formula, case, theory, remark, result
bare amorphous Al2O3, "reaction Ru(EtCp)2 → Ru(EtCp)* + EtCp* (Ru(EtCp)2 = bis(ethylcyclopentadienyl)ruthenium), 1.11 nm² cell", r2SCAN+rVV10, not checked against measurements; one patch of a glass that a learned potential made, E(adsorbed products) − E(separated reactants) 0.14 eV
gaseous Co(OAc), name: (acetato)cobalt, ωB97X-D3(BJ), -, Hirshfeld charge on Co 0.34 e; Hirshfeld charge on the acetato ligand -0.34 e; Hirshfeld atomic spin population of cobalt 1.94; Hirshfeld spin population on the acetato ligand 0.06